Calculations on gaseous Cr(acac)2⁻ (quartet, anion of: bis(acetylacetonato)chromium) with r2SCAN-D4//ωB97X-D3(BJ) yield a ΔE(quartet → sextet) excluding zero-point energy of 0.32 eV.